1. Ba₆AgN (space group No. 148): r2SCAN meta-GGA μ_0M_s 0.005 T, Fermi-level spin polarization 74 %
2. CuMn₃Fe₈O₁₆ (space group No. 160): r2SCAN+U μ_0M_s 0.91 T, Fermi-level spin polarization 92 %
3. RbCa₂CeCl₈ (space group No. 10): r2SCAN+U μ_0M_s 0.031 T
4. CsLiIrF₆ (space group No. 149): r2SCAN meta-GGA μ_0M_s 0.073 T
5. Ba₄ZnIn (space group No. 123): r2SCAN+rVV10 μ_0M_s 0.009 T, Fermi-level spin polarization -5 %
6. Cu₃ZnNi₄O₁₂ (space group No. 204): r2SCAN+U μ_0M_s 0.19 T, Fermi-level spin polarization 100 %
7. Fe5Ni5Ir2 (space group C2/m): r2SCAN meta-GGA μ_0M_s 1.62 T, Fermi-level spin polarization -40 %
8. RbKUCl6 (space group P-31c): r2SCAN+U μ_0M_s 0.070 T
9. Rb₂InPuBr₆ (space group No. 14): r2SCAN+U μ_0M_s 0.15 T
10. Y2IrGa3 (space group P63/mmc): r2SCAN meta-GGA μ_0M_s 0.028 T, Fermi-level spin polarization 6 %
11. Mn₃B₂ (space group No. 127): r2SCAN meta-GGA μ_0M_s 1.48 T, Fermi-level spin polarization 56 %
12. Ti₄AuC₂S (space group No. 187): r2SCAN meta-GGA μ_0M_s 0.045 T, Fermi-level spin polarization -28 %
13. PtS₂O₆F₂ (space group No. 147): r2SCAN+rVV10 μ_0M_s 0.15 T
14. La₂N (space group No. 166): r2SCAN+rVV10 μ_0M_s 0.13 T, Fermi-level spin polarization -7 %
15. LaNpCl₆ (space group No. 174): r2SCAN+U μ_0M_s 0.22 T
16. AcRhSnO₆ (space group No. 163): r2SCAN meta-GGA μ_0M_s 0.18 T, Fermi-level spin polarization -100 %